DFT results

At the r²SCAN with semicore states level, a Zn atom (bonded to 5 O at 1.95 to 2.14 Å) in amorphous phase of InGaZnO4 (270 K/ps quench) (quenched, defect-free, sample ID 7) (remark: such values missed their lab check; a learned potential made the glass) shows a quadrupole coupling C_Q of ⁶⁷Zn of -7.4 MHz.